DFT results

r2SCAN+rVV10 run on a 4-atom Cu cluster on bare TiN(111), ending in Ti, lowest form found, unreacted with the surface (remark: this method missed its lab check; the program warned about an electronic state; the slab's magnetism may be an artefact) finished: energy gain per atom on clustering of isolated adatoms (positive if clustering is favorable) = 0.27 eV, binding energy of one atom to the rest of the adsorbed cluster, relative to an isolated adatom (positive if bound) = 0.34 eV, energy per atom relative to the bulk metal = 0.05 eV, mean adsorption energy per atom relative to free atoms (positive = exothermic) = 4.08 eV, fragmentation energy into adsorbed clusters of 2 and 2 atoms = 0.51 eV
r2SCAN+rVV10 run on adsorbed iridium cluster of 4 atoms on the clean W-terminated WC(0001) surface, lowest form found, unreacted with the surface (remark: this method missed its lab check; a larger cell may hold a lower, longer shape) finished: energy gain per atom on clustering of isolated adatoms (positive if clustering is favorable) = 0.26 eV, binding energy of one atom to the rest of the adsorbed cluster, relative to an isolated adatom (positive if bound) = 0.40 eV, energy per atom relative to the bulk metal = -0.02 eV, mean adsorption energy per atom relative to free atoms (positive = exothermic) = 7.60 eV, fragmentation energy into adsorbed clusters of 2 and 2 atoms = 1.00 eV